With r2SCAN, we obtain for AgCuAl [C2/m] ((001) biaxial strain, ε = +3%) an average DOS within approximately ±0.2 eV of the Fermi level of 0.226 states/eV per atom and a mean biaxial stress (tension positive) of -0.053 GPa. Calculations on CsSnClI2 [Pmmm] (biaxially strained by +1% in the (001) plane, cell otherwise fixed) with PBEsol yield an average nearest-neighbor distance of 3.182 Å, a shortest Sn nearest-neighbour distance of 2.744 Å and a maximum first-shell bond length around tin of 2.744 Å. With PBE, we obtain for GaAlNP [P3m1] an incompressibility of 106 GPa. With PET-OMAD-S (machine-learned potential), we obtain for Ge5SSe2Te2 [Cm] ((001) biaxial strain, ε = -3%) an E(ε) − E(0) of 7.653 meV/atom and a mean biaxial stress (tension positive) of -1.656 GPa. With PBEsol, we obtain for Ru2PtNi [P3m1] an average DOS within approximately ±0.2 eV of the Fermi level of 1.273 states/eV per atom and a Fermi-surface average of v_F of 3.192 10⁵ m/s. Calculations on MgCd2SnO4 [Amm2] (uniaxial strain ∥ [010]: +2%) with optB86b-vdW yield an electron band mass of 0.38 m_e. Calculations on Zr2CdP2 [P4mm] (under an applied pressure of 10 GPa) with PET-OMat-S (machine-learned potential) yield a V/N of 22.0 Å³ per atom. With PBE, we obtain for rutile MgF2 an electron band mass of 0.53 m_e.